Formula; Symmetry; Case; Method; Remark; Maximum binding energy among the configurations examined (attraction positive) [eV]
Ru (elemental ruthenium); P63/mmc; substitutional Al-P pair (both on Ru sites), 96-atom host supercell; RPBE on rescaled r²SCAN geometries; "the same calculation in r2SCAN missed its lab check on indium's pairs in Cu and Ag; the interaction reaches far, so further shells and periodic images may matter"; 0.134